compound, symmetry, theory, mixing enthalpy with respect to I-42m In3AlAs4 and I-42m Ga3AlAs4 [meV/atom]
InGa2AlAs4, C2, PET-OMat-S (machine-learned potential), 7.579